Computed values

When K9HC13O(OH)8 (P-1) is calculated with r²SCAN+rVV10 (remark: with most of the surface rearranged), the average surface energy γ_avg of the Wulff particle is 0.44 J/m2, the largest {hkl} Wulff area fraction is 44 %, the flatness of the Wulff construction is 1.22, the elongation ratio of the Wulff shape is 3.33, the Wadell sphericity of the Wulff polyhedron is 0.68 and the formation energy of a 5 nm nanoparticle is -0.890 eV per atom.